DFT results

Calculations on the point defect P_Te (next to 4 Hg) in tetragonal Hg2ZnTe3 (I-4m2) (substitution level 1/15) with DFT-HSE06 yield a substitution energy of 1.46 eV. With MACE-MPA-0 (machine-learned potential), we obtain for the point defect Hf_W in tetragonal TiWCo3Al3 (P-4m2) (substitution level 1/4) a substitution energy of -1.16 eV.